DFT results

MoSi₂ [I4/mmm, No. 139], C11b structure, in shear on (010) along [100], other stresses relaxed; r²SCAN; length of the most stretched Mo–Si bond at 0% shear strain: 2.605 Å; length of the most stretched Mo–Si bond at 1.4% shear strain: 2.619 Å; length of the most stretched Mo–Si bond at 3.5% shear strain: 2.641 Å; length of the most stretched Mo–Si bond at 7% shear strain: 2.681 Å; length of the most stretched Mo–Si bond at 10.5% shear strain: 2.724 Å; length of the most stretched Mo–Si bond at 14% shear strain: 2.770 Å
a single Co adatom on Mo(110) with Si in a quarter of its top layer; transition-state theory on r2SCAN+rVV10 (remark: not checked against measurements; functionals disagree on its spin; the added element's arrangement is assumed; the prefactor is assumed, and may be tenfold off); surface exchange rate per path for the adatom at 25 °C: 0.90 s⁻¹; surface exchange rate per path for the adatom at 100 °C: 330 s⁻¹; surface exchange rate per path for the adatom at 250 °C: 270000 s⁻¹; surface exchange rate per path for the adatom at 400 °C: 1.1e+07 s⁻¹